Simulation summary

| Compound | Symmetry | Theory | Computed band gap [eV] |
|---|---|---|---|
| BaSc4O6 | Cmcm, no. 63 | r2SCAN meta-GGA | 0.0 |
| Sc2H2S | P6_3/mmc, no. 194 | r2SCAN meta-GGA | 0.0 |
| Mg17HgSi9 | P31m, no. 157 | HSE06 hybrid DFT | 0.3 |
| SrFe4O7 | P312, no. 149 | r2SCAN meta-GGA | 1.2 |
| CaP4 | P2_1/c, no. 14 | HSE06 hybrid DFT | 1.1 |
| AgAl2SbTe2 | I-4m2, no. 119 | an optimally tuned hybrid with spin-orbit coupling | 1.5 |
| Mo2Os2N | R-3m, no. 166 | vdW-DF-cx | 0.0 |
| TiGe7O16 | Fmmm, no. 69 | HSE06 hybrid DFT | 3.8 |